{"formula": "BaCdSe2", "sg": "No. 62", "xc": "r2SCAN+rVV10", "formation energy [eV per atom]": -1.56}
{"formula": "ZnSnBi2", "sg": "I-42d", "case": "neutral Zn vacancy", "xc": "r2SCAN+rVV10", "change of the net moment by a vacancy [μB]": 0.00}